{"formula": "molybdenum (Mo)", "sg": "No. 229", "case": "Cl_Mo-O_i pair, supercell of 108 sites, d_pair = 2.36 Å, no host neighbors in common, CN(O–Mo) = 5", "xc": "r2SCAN", "change in the relaxation volume on pairing [Å³]": -2.0, "largest displacement of a host atom [Å]": 0.22, "Bader charge of Cl [e]": -0.78, "shortest Cl-Mo distance [Å]": 2.35, "displacement of Cl off the lattice site [Å]": 0.97, "Bader charge of O [e]": -1.20}
{"formula": "cobalt metal (Co)", "sg": "No. 225", "case": "C_i-O_i defect pair, 108-site cell, pair distance 2.58 Å, 2 common host neighbours, C and O with 6 and 6 Co neighbours respectively, moments antiparallel", "xc": "r2SCAN", "change in the relaxation volume on pairing [Å³]": 0.2, "largest displacement of a host atom [Å]": 0.22, "Bader charge of C [e]": -0.95, "shortest C-Co distance [Å]": 1.85, "Bader charge of O [e]": -1.15, "shortest O-Co distance [Å]": 1.91}
{"formula": "ruthenium metal (Ru)", "sg": "No. 194", "case": "B_i-C_i defect pair, 96-site supercell, B–C distance 2.74 Å, 2 shared host neighbors, B coordinated by 6 Ru and C by 6 Ru", "xc": "r2SCAN", "change in the relaxation volume on pairing [Å³]": -0.1, "largest displacement of a host atom [Å]": 0.17, "Bader charge of B [e]": -0.02, "shortest B-Ru distance [Å]": 2.01, "Bader charge of C [e]": -0.82, "shortest C-Ru distance [Å]": 1.98}